First-principles data

Ge DB (O_3 back-bonds) with added Br near the GeO$_2$/Ge(001) interface, in the amorphous GeO$_2$, 3.6 Å away from interface 2
functional: r2SCAN
remark: one site in one model; shallow levels aren't counted; a lower structure may be missing
stable charge q for E$_V$ ≤ E$_F$ ≤ E$_C$ of Ge: 0.00 e